DFT results

Formula & Symmetry & Case & Functional & Result \\
\hline
AgAlO2 & Pna21 & Cd dopant on an Ag site (CdAg), 1 out of 8 & r²SCAN & lattice constant a 5.425 Å; lattice constant b 6.971 Å; lattice constant c 5.419 Å; mean distance from the doped site to its 4 nearest neighbours 2.288 Å; change in volume per atom 0.622 % \\
LaIrAuGa2 & P4/nmm & - & r²SCAN & lattice constant a 4.347 Å; lattice constant c 10.55 Å; density 11.12 g/cm³; mean distance to the nearest neighbour 2.679 Å; shortest distance between two atoms 2.465 Å \\
Zr2IrNi3Si4 & P-4m2 & - & r²SCAN & lattice constant a 3.846 Å; lattice constant c 9.432 Å \\
Hf3TiSe8 & P2/m & - & HSE06+D3 & lattice constant a 8.945 Å; lattice constant b 3.692 Å; lattice constant c 8.979 Å; density 6.806 g/cm³; mean distance to the nearest neighbour 2.612 Å; β of the conventional cell 90.83 ° \\
SnGeSeTe & Cc & In dopant on a Sn site (InSn), 1 out of 8 & GGA-PBEsol & lattice constant a 8.620 Å; lattice constant b 8.390 Å; lattice constant c 7.337 Å; mean distance from the doped site to its 6 nearest neighbours 3.035 Å; change in volume per atom -0.444 % \\
NaMgAsO4 & I-4 & Ge substituting for As, 1 in 5 & r²SCAN & lattice constant a 5.224 Å; lattice constant c 7.841 Å; mean distance from the doped site to its 4 nearest neighbours 1.747 Å; change in volume per atom 1.101 % \\
VMnGa & I4mm & - & GGA-PBEsol & lattice constant a 2.962 Å; lattice constant c 8.428 Å; density 7.889 g/cm³; mean distance to the nearest neighbour 2.450 Å; shortest distance between two atoms 2.390 Å \\
MgCd4O5 & I-4 & N substituting for O (next to 4 Cd), 1 in 20 & r²SCAN & lattice constant a 7.835 Å; lattice constant c 5.026 Å; mean distance from the doped site to its 4 nearest neighbours 2.194 Å; change in volume per atom 0.094 % \\
Co2NiAg & I4/mmm & Li dopant on an Ag site (LiAg), 1 out of 9 & r²SCAN & lattice constant a 3.556 Å; lattice constant c 7.757 Å; mean distance from the doped site to its 12 nearest neighbours 2.533 Å; change in volume per atom -1.384 % \\
SnGeTe2 & Pm & Pb dopant on a Ge site (PbGe) (site 2 of 2), 1 out of 8 & r²SCAN & lattice constant a 4.560 Å; lattice constant b 4.365 Å; lattice constant c 12.64 Å; mean distance from the doped site to its 6 nearest neighbours 3.262 Å; change in volume per atom 1.350 % \\
Ca3MgAg2 & P4/mmm & - & r²SCAN & lattice constant a 3.684 Å; lattice constant c 12.01 Å; density 3.672 g/cm³; mean distance to the nearest neighbour 3.230 Å; shortest distance between two atoms 3.171 Å \\
La2NiS & Cmcm & - & GGA-PBEsol & lattice constant a 3.979 Å; lattice constant b 23.20 Å; lattice constant c 4.117 Å; density 6.440 g/cm³; mean distance to the nearest neighbour 2.794 Å; shortest distance between two atoms 2.552 Å \\
Zr2Sn & I4/mmm & - & r²SCAN & lattice constant a 3.728 Å; lattice constant c 9.719 Å \\
Y4RuCu2Zn & R-3m & Fe substituting for Cu, 1 in 8 & r²SCAN & lattice constant a 4.902 Å; lattice constant c 23.98 Å; mean distance from the doped site to its 14 nearest neighbours 3.164 Å; change in volume per atom -0.637 % \\
MnCoGa & I4mm & - & GGA-PBEsol & lattice constant a 2.959 Å; lattice constant c 8.281 Å; density 8.410 g/cm³; mean distance to the nearest neighbour 2.477 Å; shortest distance between two atoms 2.471 Å \\
Sc4Ge2N & I4/mmm & - & r²SCAN & lattice constant a 4.240 Å; lattice constant c 14.23 Å \\